HSE06 on r2SCAN geometries predicts that a Ga atom (bonded to 4 O at 1.82 to 1.95 Å) in amorphous InGaZnO4 of low density (5.24 g/cm³) (defect-free, quenched sample 1) (remark: such values missed their lab check; a learned potential made the glass) has a quadrupole coupling C_Q of ⁷¹Ga of 23.7 MHz.
HSE06 gives an O atom (bonded to 1 Si at 1.58 Å and 1 In at 1.98 Å with an angle of 141°; 2.1 Å into the amorphous SiO2 from the interface) in a stack of bilayer of a-SiO2 on top of a-InGaZnO4 (remark: one small model of the interface) an intrinsic-atomic-orbital (IAO) charge of O (ground state) of -0.91 e.